Calculated properties

[r²SCAN] In1 Mg1 Pd1 Sc1 (#216): wavelength (dip in reflectance) = 490 nm, reflectance (dip in reflectance) = 26 %
[r²SCAN] Ir1 Ti1 Zn2 (#11): wavelength (dip in reflectance) = 480 nm, reflectance (dip in reflectance) = 48 %
[r2SCAN+rVV10] Ba1 Sc1 Se2 (#166): wavelength (dip in reflectance) = 630 nm, reflectance (dip in reflectance) = 6 %
[r²SCAN] Ca3LaAu4 (Im-3m): wavelength (dip in reflectance) = 480 nm, reflectance (dip in reflectance) = 24 %
[r²SCAN] YCuSn (P63/mmc): wavelength (dip in reflectance) = 450 nm, reflectance (dip in reflectance) = 34 %
[r²SCAN] Al20 Lu1 V2 (#227): wavelength (dip in reflectance) = 400 nm, reflectance (dip in reflectance) = 64 %
[r²SCAN] Ca4 Mg3 (#148): wavelength (dip in reflectance) = 390 nm, reflectance (dip in reflectance) = 51 %
[r²SCAN] Mg2AgAuGa (P21/m): wavelength (dip in reflectance) = 550 nm, reflectance (dip in reflectance) = 62 %
[r²SCAN] Ba1 Pd2 Si1 (#63): wavelength (dip in reflectance) = 400 nm, reflectance (dip in reflectance) = 39 %
[r²SCAN] Ir4 Y1 Zn8 (#139): wavelength (dip in reflectance) = 520 nm, reflectance (dip in reflectance) = 37 %
[r²SCAN] Ir1 Rh1 W2 (#47): wavelength (dip in reflectance) = 390 nm, reflectance (dip in reflectance) = 56 %
[r²SCAN] Rh9 Ta2 Zn1 (#123): wavelength (dip in reflectance) = 490 nm, reflectance (dip in reflectance) = 56 %